- SrSn5 [Immm], (010) surface, 13.9 Å film: TASK (remark: doubtful) DOS within ~0.2 eV of E_F 0.472 states/eV per atom
- Ti-Co compound Ti4Co [I4/m, no. 87], (100) surface, 3.5 Å film: hybrid DFT (HSE06) DOS within ~0.2 eV of E_F 0.639 states/eV per atom
- V7Co [I4/mmm]: HSE12s DOS within ~0.2 eV of E_F 0.686 states/eV per atom
- Cr-Ni compound Cr4Ni [Fmmm, no. 69], (001) surface, 9.9 Å film: N12 DOS within ~0.2 eV of E_F 1.257 states/eV per atom
- Fe-Pt-Ni compound Fe3Pt4Ni2 [C2/m, no. 12], (001) surface, 7.6 Å film: DFT (PBEsol) DOS within ~0.2 eV of E_F 0.938 states/eV per atom, spin polarisation near the Fermi level -43.09 %, largest local spin magnetic moment μ_spin 3.212 μB
- yttrium scandium germanide (YScGe2) [Pmc21, no. 26], (010) surface, 5.6 Å film: DFT (PBEsol) DOS within ~0.2 eV of E_F 0.965 states/eV per atom
- cobalt silicide (Co3Si) [Pmmn, no. 59], (100) surface, 4.0 Å film: DFT (LDA) DOS within ~0.2 eV of E_F 1.357 states/eV per atom, spin polarisation near the Fermi level -64.65 %, largest local spin magnetic moment μ_spin 1.476 μB
- Mg-Sc-Fe compound MgSc2Fe [P4/mmm, no. 123], (110) surface, 8.8 Å film: hybrid DFT (HSE06) DOS within ~0.2 eV of E_F 0.608 states/eV per atom
- zirconium zinc antimonide (Zr6ZnSb2) [P-62m, no. 189], (10-10) surface, 19.8 Å film: hybrid DFT (HSE06) DOS within ~0.2 eV of E_F 0.572 states/eV per atom
- titanium carbide (Ti3C) [Immm, no. 71], (100) surface, 9.1 Å film: BLYP DOS within ~0.2 eV of E_F 0.941 states/eV per atom
- palladium silver boride (Pd6Ag2B) [Fm-3m, no. 225]: hybrid DFT (HSE06) DOS within ~0.2 eV of E_F 0.232 states/eV per atom
- hexagonal vanadium diboride, (10-11) surface, 11.7 Å film: DFT (r2SCAN) DOS within ~0.2 eV of E_F 0.344 states/eV per atom